Calculated properties

We ran HISS on the sodium barium thallium iodide NaBa₂TlI₆ [R3, no. 146] and found that its calculated band gap is 4.78 eV. When Rb2KNa3F6 [C2] is calculated with DFT (PBEsol), the calculated band gap is 5.44 eV. We ran PET-OMAD-S (machine-learned potential) on Li₂BaGeSe₂S₂ [Fmm2, no. 42] and found that its energy of formation is -1.22 eV/atom. When alpha-WC (uniaxial strain ∥ [0001]: +0.8%) is calculated with HSE06 hybrid DFT (remark: without LO-TO splitting), the top optical phonon is 640 cm-1. We ran HSE06 hybrid DFT on the molybdenum tungsten nitride MoWN [Pmmn, no. 59] and found that its volume is 11.8 Å³/atom. We ran r2SCAN meta-GGA on Al2ZrTi [P4mm] and found that its density is 4.485 g/cm³, its mean distance to the nearest neighbour is 2.797 Å, its lattice constant a is 3.087 Å, its lattice constant c is 7.500 Å and its mean distance from the Al site to its 12 nearest neighbours is 2.894 Å. When the Sc-Zr-Sn compound ScZr₃Sn₂ [P4̄m2, no. 115] is calculated with r2SCAN meta-GGA, the phonon-limited resistivity at 300 K is 70.4 μΩ cm. When the Ba-Mg-Pd-Al compound BaMgPd₂Al₂ [P3̄m1, no. 164] is calculated with PET-MAD-S 1.6 (machine-learned potential), the energy of formation is -0.67 eV/atom. We ran DFT-LDA on CaSbNO₂ [Ima2, no. 46] (using the SrSbNO₂ cell parameters) and found that its calculated smallest direct gap is 0.789 eV. We ran r2SCAN meta-GGA on Cu3Au-type Ni₃Mn and found that its net moment is 1.39 μB/atom. Measurements on it find a saturation moment per atom of 1.02 μB (atomically ordered). When Hg₂Zn₂TeS₃ [Cm, no. 8] is calculated with r2SCAN meta-GGA, the volume is 24.7 Å³/atom. When TiFe2Co2Au [Imm2] is calculated with MACE-MPA-0 (machine-learned potential), the volume is 13.1 Å³/atom.